Computed values

1. amorphous InGaZnO4, O atom (bonded to 1 In, 1 Ga and 1 Zn; 2.77 Å from the defect) at interstitial H (charge -1; as H on metal; nearest metals In at 1.8 Å, Zn at 2.0 Å, Ga at 2.9 Å, Ga at 3.0 Å and Ga at 3.2 Å): HSE06 on r2SCAN geometries (remark: such values missed their lab check; a learned potential made the glass; usually not the lowest form at this charge; includes a lasting rearrangement of the glass) quadrupole coupling C_Q of ¹⁷O 5.13 MHz